[r²SCAN+rVV10] bare monoclinic-phase ZrO2 (-111) substrate, C atom (bonded to 3 H and C; 1.8 Å above the adsorbate-free surface's top heavy atom) of intact adsorbed GaEt3, surface coverage 0.75 nm⁻²: shortest bond length C-H = 1.09 Å, longest bond length C-H = 1.10 Å, bond length C-C = 1.53 Å
[r²SCAN+rVV10] hydroxylated (-111) surface of monoclinic HfO2 with 2.3 terminal and 2.3 bridging OH groups per nm², C atom (in C8H24N4Ta; bonded to 3 H and N; one of 8 alike) of the adsorbed product of the step O-H* + Ta(NMe2)5 → O-Ta(NMe2)4* + HNMe2, surface coverage 0.76 nm⁻² (remark: the product may have lower forms): shortest bond length C-H = 1.09 Å, longest bond length C-H = 1.10 Å, bond length C-N = 1.45 Å, height above the adsorbate-free surface's top heavy atom = 2.8 Å
[r²SCAN+rVV10] α-cristobalite SiO2(101) with 4.9 single silanols per nm², C atom (in C8H24GeO2SbSi2; bonded to 3 H and O; one of 2 alike) of the adsorbed product of the step O-Ge(OMe)3* + Sb(SiMe3)3 → O-Ge(OMe)2(Sb(SiMe3)2)* + SiMe3(OMe) (earlier: Ge(OMe)4 binds at O-H and loses OMe as MeOH), coverage 0.61 per nm² (remark: the product may have lower forms): shortest bond length C-H = 1.09 Å, longest bond length C-H = 1.10 Å, bond length C-O = 1.43 Å, height above the adsorbate-free surface's top heavy atom = 1.3 Å
[r²SCAN+rVV10] hydroxylated anatase TiO2(001), with 4.7 terminal OH per nm², C atom (bonded to 3 H and N; 2.0 Å above the adsorbate-free surface's top heavy atom; one of 2 alike) of intact adsorbed HfCp(NMe2)3, coverage 0.78 per nm² (remark: the real surface's full reconstruction is left out; at best metastable, as a reacted form is lower): shortest bond length C-H = 1.09 Å, longest bond length C-H = 1.10 Å, bond length C-N = 1.45 Å
[r²SCAN+rVV10] bare Pd(111) slab, C atom (bonded to 3 H and N; one of 8 alike) of intact adsorbed Hf(NMe2)4, surface coverage 0.95 nm⁻²: shortest bond length C-H = 1.09 Å, longest bond length C-H = 1.10 Å, bond length C-N = 1.47 Å, height above the adsorbate-free surface's top heavy atom = 2.8 Å
[r²SCAN+rVV10] β-Si3N4(0001) slab terminated by 6.0 NH2 and 6.0 NH per square nanometer of surface, C atom (in a molecule with no bond to the surface; bonded to 3 H and N; one of 4 alike) of intact adsorbed Zr(NEtMe)4, surface coverage 0.67 nm⁻²: shortest bond length C-H = 1.09 Å, longest bond length C-H = 1.10 Å, bond length C-N = 1.45 Å, height above the adsorbate-free surface's top heavy atom = 2.4 Å